DFT results

formula & space group & case & theory & remark & result \\
\hline
HfZrCr$_{4}$N$_{6}$ & P3m1 & keeping the HfZrTi$_{4}$N$_{6}$ lattice & GGA-PBE & doubtful & average DOS within approximately ±0.4 eV of the Fermi level 0.878 states/eV per atom \\
NbTi$_{3}$O$_{8}$ & P2/m & shear strain of +3% between the [010] and [001] directions & RPBE & doubtful & average DOS within approximately ±0.4 eV of the Fermi level 0.342 states/eV per atom \\
NbW$_{2}$CN$_{2}$ & P3m1 & - & LAK & - & average DOS within approximately ±0.4 eV of the Fermi level 0.498 states/eV per atom \\
SnPb$_{5}$C$_{4}$Ge$_{2}$ & P3m1 & - & GGA-PBE & - & average DOS within approximately ±0.4 eV of the Fermi level 0.268 states/eV per atom \\
SnWS$_{4}$ & Imma & +1.5% biaxial strain in (001), no Poisson relaxation & GGA-PBE & - & average DOS within approximately ±0.4 eV of the Fermi level 0.364 states/eV per atom; strain energy 2.673 meV per atom; mean in-plane normal stress in the tension-positive convention 1.144 GPa \\
AuCu$_{3}$Sn$_{4}$ & C2 & +1% biaxial strain in (001), no Poisson relaxation & r2SCAN+rVV10 & - & average DOS within approximately ±0.4 eV of the Fermi level 0.320 states/eV per atom \\
W$_{3}$SeO$_{12}$ & Pmmm & - & GGA-PBE & - & average DOS within approximately ±0.4 eV of the Fermi level 0.173 states/eV per atom \\
Cr3PtN & Pm-3m & spins ferromagnetic & WC & - & average DOS within approximately ±0.4 eV of the Fermi level 1.306 states/eV per atom; spin polarization near E$_{F}$ 1.14 %; max. atomic spin moment m$_{s}$ 0.150 μB \\
VFe7B4 & Cmm2 & - & GGA-PBEsol & - & average DOS within approximately ±0.4 eV of the Fermi level 0.961 states/eV per atom; spin polarization near E$_{F}$ 1.09 %; max. atomic spin moment m$_{s}$ 1.695 μB \\
ZrTiTa4Si12 & P2 & - & GGA-PBEsol & - & average DOS within approximately ±0.4 eV of the Fermi level 0.256 states/eV per atom \\
HfZr$_{6}$CN$_{6}$ & Cm & - & DFT-LDA & - & average DOS within approximately ±0.4 eV of the Fermi level 0.300 states/eV per atom \\
Ag$_{3}$CdNiSe$_{4}$ & P-43m & moments aligned ferromagnetically & LAK & - & average DOS within approximately ±0.4 eV of the Fermi level 0.609 states/eV per atom; spin polarization near E$_{F}$ -19.61 %; max. atomic spin moment m$_{s}$ 1.176 μB \\
Ca$_{3}$Cu$_{2}$O$_{4}$Cl$_{2}$ & I4/mmm & - & GGA-PBEsol & doubtful & average DOS within approximately ±0.4 eV of the Fermi level 0.148 states/eV per atom \\
Ge$_{2}$BiGa$_{3}$S$_{8}$ & C222 & - & r2SCAN meta-GGA & - & average DOS within approximately ±0.4 eV of the Fermi level 0.152 states/eV per atom \\
TaMo & Pm-3m & - & GGA-PBEsol & doubtful: the average over energy may be far from the value at the Fermi level itself, and can even change the other way & average DOS within approximately ±0.4 eV of the Fermi level 0.739 states/eV per atom \\
C14 YRu$_{2}$ & - & - & AM05 & - & average DOS within approximately ±0.4 eV of the Fermi level 1.121 states/eV per atom \\